DFT results

formula, space group, system, functional, remark, result
C3 Fe2 V2(10-2) slab, No. 12, -, r²SCAN, -, work function 4.35 eV
Hf1 N5 Sr1 Y3, No. 11, -, r²SCAN, -, calculated least direct gap 0.78 eV
Fe3 Pd3 Pt2, No. 21, -, r²SCAN, -, bulk modulus 202 GPa
Cd2 Ge1 P4 Sn1, No. 82, -, r²SCAN, -, volume 24.0 Å³/atom
Cu3 O4 Ti1, No. 12, -, r2SCAN+U, -, calculated least direct gap 1.48 eV
N27 Sc10 Ti13, No. 12, -, r²SCAN, -, formation energy -1.86 eV/atom
Ti2FeCoSi, C2/m, -, r²SCAN, the magnetic order is undecided, magnetic moment 0.24 μB/atom
Ca1 O5 Sr4, No. 87, -, HSE, -, calculated band gap 4.88 eV
HfZnSi2, P4/nmm, -, r²SCAN, -, volume 15.7 Å³/atom
Co3 N4 Zn1, No. 215, -, r²SCAN, -, calculated band gap 0.00 eV
GaSi, P-3m1, -, r²SCAN, -, formation energy 0.28 eV/atom
Ba2 Fe7 Ga1 Mn2 O16, No. 3, -, r2SCAN+U, -, volume 13.0 Å³/atom
Ba2 F7 La1, No. 71, -, PBE0, -, magnetic moment 0.00 μB/atom
Hf2 S5, No. 2, -, r2SCAN+rVV10, -, density 5.41 g/cm³; energy above competing phases 54 meV/atom; cohesive energy 5.62 eV/atom
Fe2 Ge1 Mo2 Si1, No. 26, "double counting: fixed, bands: r2scan, kelvin: 600", r2SCAN+DMFT at 600 K with a fixed double counting, -, "magnetic ions' share of the states at the poorer edge of the gap by DMFT, taken as 0 if there is no gap or a wide band sets it 0.00 %"
Li3Y2InF12, C2/c, gap: G0W0, G0W0 from r2SCAN, may be a smaller cell's indirect gap, "calculated least direct gap by G0W0, before the exciton 9.78 eV"
Co1 Cu1 F3, No. 14, -, r2SCAN+U, -, formation energy -1.93 eV/atom
Au3 C3 La1, No. 164, -, r²SCAN, -, density 10.37 g/cm³; energy above competing phases 55 meV/atom; cohesive energy 5.68 eV/atom; states at Fermi level 0.20 per eV per atom
CuSO4·H2O, P-1, -, r2SCAN+U, -, magnetic moment 0.00 μB/atom
O20 Tc3 Ti6 V1, No. 109, -, r2SCAN+U, -, largest atomic moment 1.60 μB; lead of parallel spins over the best other order -51 meV per magnetic atom
Lu2TiTa2Ru10Sn5, I4/mmm, -, r²SCAN, -, bulk modulus 209 GPa
Cl12 Ni2 Ru1 Zr1, No. 7, -, r2SCAN+U+rVV10, -, formation energy -1.24 eV/atom
MgSc2GaTiN5, P3m1, -, r²SCAN, -, magnetic moment 0.00 μB/atom
Eu1 S6 Ta2, No. 162, -, r²SCAN, -, density 5.40 g/cm³; energy above competing phases 34 meV/atom; cohesive energy 5.35 eV/atom